Within rev-vdW-DF2//r2SCAN+rVV10, the removal of one surface atom as SiI4(g) on H-capped Si(100)-(2×1) dimer surface, one H per dimer atom, after I substitution of 6.8 H per square nanometre (cell area 1.18 nm²) (remark: not checked against measurements; an upper bound) is found to have a removal energy (at the easiest site found, with any ligands taken from the surface) of 5.33 eV.